compound & symmetry & system & theory & remark & result \\
\hline
hexagonal tungsten disilicide & - & Pd-on-Si substitution (PdSi), site fraction 1/18 & TM & - & calculated ε(lowest unoccupied) − ε(highest occupied) 0.000 eV \\
trigonal Cd$_3$ZnS$_3$Te & P3m1, no. 156 & - & PBEsol & - & calculated ε(lowest unoccupied) − ε(highest occupied) 0.000 eV \\
Ir8SnP23 & Pm & - & PBEsol & - & calculated ε(lowest unoccupied) − ε(highest occupied) 0.000 eV \\
BiFeAl2O6 & R3, rhombohedral & point defect V_O^0 (4-fold site), calculated in a cell of 40 atoms & HSE06 & not the ground state & calculated ε(lowest unoccupied) − ε(highest occupied) 0.380 eV; total magnetic moment per cell 18 μ_B; maximum site-projected spin moment 4.158 μ_B \\
trigonal Hf$_2$Sn$_2$S$_5$Se$_3$ & P3m1, no. 156 & neutral native Hf interstitial (Hf$_\text{i}$), supercell size: 48 atoms & HSE06+D3(BJ) & - & calculated ε(lowest unoccupied) − ε(highest occupied) 0.000 eV \\
SnGeSe2 & Cm & - & HSE06 & doubtful: the k-points may have missed a band edge, or a crossing of bands & calculated ε(lowest unoccupied) − ε(highest occupied) 0.174 eV \\
In3GaTe2Se2 & Pm & - & rVV10 & - & calculated ε(lowest unoccupied) − ε(highest occupied) 0.000 eV \\
monoclinic BiAt & C2/m, no. 12 & - & rVV10 & - & calculated ε(lowest unoccupied) − ε(highest occupied) 0.084 eV \\
SnSi3C2Ge2 & C2 & neutral Sn vacancy, 32-atom cell & PBEsol & - & calculated ε(lowest unoccupied) − ε(highest occupied) 0.000 eV \\
monoclinic Ga$_4$AlAsSb$_4$ & Cm, no. 8 & neutral Ga vacancy defect (VGa) (site 4 of 4), supercell size: 30 atoms & LDA & - & calculated ε(lowest unoccupied) − ε(highest occupied) 0.000 eV \\
monoclinic BaCuCoF$_6$ & C2, no. 5 & - & HSE06 & - & calculated ε(lowest unoccupied) − ε(highest occupied) 3.292 eV; maximum site-projected spin moment 2.715 μ_B \\
B20 CoSi & P213 & In substituting for Co, 1 in 16 & PBEsol & - & calculated ε(lowest unoccupied) − ε(highest occupied) 0.000 eV \\
CsYCdBr6 & P312 & neutral Br interstitial, 27-atom cell & DSH & - & calculated ε(lowest unoccupied) − ε(highest occupied) 3.877 eV; total magnetic moment per cell 1 μ_B; maximum site-projected spin moment 0.407 μ_B \\
trigonal B$_3$P$_2$Sb & P3m1, no. 156 & - & r2SCAN & - & calculated ε(lowest unoccupied) − ε(highest occupied) 0.144 eV \\
monoclinic PbSnSSe & P2/m, no. 10 & Bi-on-Pb substitution (BiPb) (next to 4 S and 2 Se), site fraction 1/8 & HSE06 & - & calculated ε(lowest unoccupied) − ε(highest occupied) 0.000 eV \\
stannite Cu$_2$ZnGeTe$_4$ & - & - & r²SCANh & - & calculated ε(lowest unoccupied) − ε(highest occupied) 0.367 eV \\
orthorhombic NaCdAs & Pnma, no. 62 & - & PBEsol & - & calculated ε(lowest unoccupied) − ε(highest occupied) 0.000 eV \\
rhombohedral Sc$_3$In$_3$TiSe$_8$ & R$\bar{3}$m, no. 166 & Cd-on-In substitution (CdIn), site fraction 1/6 & BEEF-vdW & - & calculated ε(lowest unoccupied) − ε(highest occupied) 0.000 eV \\
Ba2MgUO6 & Fm-3m & Pb substituting for Mg, 1 in 4 & HSE06 & - & calculated ε(lowest unoccupied) − ε(highest occupied) 2.175 eV \\
trigonal Zn$_4$SSe$_3$ & P3m1, no. 156 & neutral interstitial Cu atom (Cu$_\text{i}$), supercell size: 32 atoms & HSE06 & - & calculated ε(lowest unoccupied) − ε(highest occupied) 0.000 eV \\
rhombohedral InGa$_3$P$_2$As$_2$ & R3m, no. 160 & Se-on-P substitution (SeP) (next to 3 Ga and 1 In), site fraction 1/8 & GAM & - & calculated ε(lowest unoccupied) − ε(highest occupied) 0.000 eV \\
GeSi3 & Pmm2 & Sb substituting for Ge, 1 in 8 & GFN1-xTB (tight binding) & - & calculated ε(lowest unoccupied) − ε(highest occupied) 0.000 eV \\
monoclinic SnSi$_2$ & P2/m, no. 10 & - & r²SCAN+rVV10 & - & calculated ε(lowest unoccupied) − ε(highest occupied) 0.153 eV \\
2H-silicon & - & Na at a substitutional site (NaSi), site fraction 1/36 & r2SCAN & doubtful: the moment doesn't fit the electron count, so bands are partly filled on this k-mesh & calculated ε(lowest unoccupied) − ε(highest occupied) 0.000 eV \\